{"formula": "rhombohedral zinc metasilicate (ZnSiO3)", "sg": "No. 155", "xc": "MACE-MPA-0 (machine-learned potential)", "Hill shear modulus [GPa]": 77.69, "Hill Young's modulus EH [GPa]": 206.9, "single-crystal elastic constant C11 [GPa]": 314.8, "single-crystal elastic constant C12 [GPa]": 191.9, "single-crystal elastic constant C13 [GPa]": 102.8, "single-crystal elastic constant C33 [GPa]": 417.8}